When Pb substituting for Hf (Pb_Hf) in monoclinic hafnium(IV) oxide in P21/c (charge +1, spin 1/2, about C1 symmetry, nucleus: O with 2 Hf at 2.14 to 2.17 Å and 1 Pb at 2.35 Å, with the most spin) is calculated with r2SCAN on HSE06 geometries (remark: in a test radical the isotropic part was over 25% off the all-electron value), the isotropic ¹⁷O hyperfine coupling a is -70.2 MHz and the axial ¹⁷O hyperfine coupling b (A∥ = a + 2b) is -90.8 MHz. When Mn substituting for Zr (Mn_Zr) in monoclinic zirconium(IV) oxide (charge -1, spin 2, about C1 symmetry, nucleus: O with 3 Zr at 2.07 to 2.13 Å, 2.78 Å from the atom with the most spin) is calculated with HSE06 hybrid DFT, the isotropic ¹⁷O hyperfine coupling a is -1.80 MHz, the axial ¹⁷O hyperfine coupling b (A∥ = a + 2b) is -0.89 MHz, the quadrupole coupling eQVzz/h of ¹⁷O is 1.96 MHz, the field-gradient asymmetry η is 0.32, the net spin on the atom (in its Voronoi cell) is 0.012 electrons and the net s spin on the atom (in its PAW sphere) is 0.001 electrons. When the Hf-H pair (Hf_Al–H_i) in θ-aluminum(III) oxide in C2/m (charge -1, spin 1/2, on the Al site with 6 O at a mean 1.93 Å, about Cs symmetry, nucleus: O with 2 Al at 1.75 Å and 1 Hf at 2.16 Å, 2.16 Å from the atom with the most spin) is calculated with r2SCAN on HSE06 geometries (remark: in a test radical the isotropic part was over 25% off the all-electron value), the isotropic ¹⁷O hyperfine coupling a is -27.6 MHz and the axial ¹⁷O hyperfine coupling b (A∥ = a + 2b) is -2.58 MHz. We ran DD-PBE0 on HSE06 geometries on Y on Hf's site in HfZrO4 in Pc (polar orthorhombic phase, Hf and Zr in alternate (001) planes, charge 0, spin 1/2, about C1 symmetry, nucleus: O with 1 Hf at 2.02 Å, 1 Zr at 2.14 Å and 1 Y at 2.43 Å, 2.36 Å from the atom with the most spin) (remark: a lower, rearranged state exists; the defect's images may have set the spin's place) and found that its isotropic ¹⁷O hyperfine coupling a is -35.4 MHz, its axial ¹⁷O hyperfine coupling b (A∥ = a + 2b) is -53.4 MHz, its quadrupole coupling eQVzz/h of ¹⁷O is -5.40 MHz and its net spin on the atom (in its Voronoi cell) is 0.332 electrons.